First-principles data

the phosphorus atom adsorbed on the Si termination of IrSi(011) (axes b < a < c, 1.3 P atoms/nm², most stable site) was studied in rev-vdW-DF2, where its maximal displacement magnitude among host atoms equals 0.28 Å and its energy penalty for host lattice deformation equals 0.66 eV.
Within rev-vdW-DF2, the transition state for diffusion of H into the TiN(100) surface (the most weakly bound atom of an adsorbed layer of 9.8 H atoms/nm² (7 per cell), with the others left on the surface, between its most stable site on the surface and that up to 2.15 Å deep) (remark: the saddle leads to a state with another adatom moved) is found to have a greatest distance moved by a host atom under the combined influence of the cell's H atoms of 0.42 Å and a total strain energy of the substrate in the simulation cell, arising from all its H atoms of 1.65 eV.
the transition state of phosphorus in-diffusion at the Ni–Si-terminated NiSi(111) surface (axes b < a < c, 1.3 P atoms/nm², between its most stable site up to 2.15 Å deep and that 2.15 to 4.3 Å deep) was studied in rev-vdW-DF2 (remark: the saddle leads to a state with a displaced host atom), where its maximal displacement magnitude among host atoms equals 0.69 Å and its energy penalty for host lattice deformation equals 2.40 eV.
Within rev-vdW-DF2, boron interstitial in the subsurface region of PtSi(011) (Si-terminated) (axes b < a < c, 1.3 B atoms/nm², most stable site up to 2.37 Å deep) (remark: a host atom moved far off its site) is found to have a maximal displacement magnitude among host atoms of 1.26 Å and an energy penalty for host lattice deformation of 2.61 eV.
Within rev-vdW-DF2, subsurface interstitial O under the Pt(111) surface (the most weakly bound atom of an adsorbed layer of 10.6 O atoms/nm² (5 per cell), with the others left on the surface, most stable site 2.15 to 4.3 Å deep) (remark: the layer reconstructs the surface, and other reconstructions may be lower; a whole plane shifted sideways, so it may depend on the slab's size; metastable, as a structure with a displaced host atom lies lower) is found to have a greatest distance moved by a host atom under the combined influence of the cell's O atoms of 1.39 Å and a total strain energy of the substrate in the simulation cell, arising from all its O atoms of 4.55 eV.
the chlorine atom adsorbed on the Si termination of TaSi2(10-12) (1.0 Cl atoms/nm², most stable site) was studied in rev-vdW-DF2 (remark: a host atom moved far off its site), where its maximal displacement magnitude among host atoms equals 1.40 Å and its energy penalty for host lattice deformation equals 0.90 eV.